Computed values

## HfZr3Nb, (010) film, about 14 Å thick (on the ordered crystal's own axes), with Ti for the outermost Zr
HSE03 results
density of states N(E) averaged over approximately E_F ± 0.2 eV: 1.135 states/eV per atom

## Ga₃Sr₂ (space group Cmcm), (001) surface, 10.8 Å film
PBEsol results
computed band gap E_g: 0.00 eV

## SnPd₅Te₂ (space group I4/mmm)
r²SCAN+D3(BJ) results
mean atomic volume: 19.6 Å³ per atom

## ordered Cs₂Ba₀.₅Ca₀.₅Cl₂I₀.₅Br₁.₅ (space group Amm2)
PBEsol results
electron effective mass m*: 0.37 m0

## In₂Pt₃ (space group P6₃/mmc), substitutional Ag on the Pt site, 1 in 24
PBEsol results
substitution energy E_sub: 0.72 eV

## SrSn2Te3 (space group P-3m1), (11-20) surface, 6.8 Å film
PBEsol results
electron affinity χ: 3.72 eV

## Al₂Mg₆Sr (space group P4/mmm), substitutional Ca on the Sr site, 1 in 4
HSE06 results
density of states N(E) averaged over approximately E_F ± 0.4 eV: 0.341 states/eV per atom

## PtSn₄S₈Se₂ (space group P3m1)
HSE06+D3(BJ) results
remark: doubtful: it includes the strain energy of another functional's geometry
E_form: -0.55 eV/atom

## TeAsI (space group P2₁/m), sheet, 3 layers
r²SCAN+D3(BJ) results
electron affinity χ: 4.45 eV

## KSeO₄ (space group P1̄)
PBEsol results
computed band gap E_g: 3.15 eV

## PdBaO₃ (space group P6₃mc), (101̄0) surface, 9.8 Å film
HSE06 results
computed band gap E_g: 3.30 eV

## Cd5STe4 (space group Imm2), (100) surface, 9.0 Å film
HISS results
electron affinity χ: 3.63 eV

## triclinic WCuO₄ (space group P1̄)
revM06 results
remark: not the ground state; doubtful
computed maximum gap around the Fermi energy: 5.444 eV
experiment: band gap 2.25 eV

## ScY₂Mg (space group P4mm), (110) surface, 9.9 Å film
PBEsol results
work function: 3.16 eV

## CeAu4Zn2 (space group I4/mmm), Ni substituting for Au, 1 in 16
PBEsol results
substitution energy E_sub: 0.31 eV

## ordered WS₁.₅Se₀.₅ (space group Cm), sheet, 2 layers
optB88-vdW results
remark: doubtful
electron affinity χ: 4.63 eV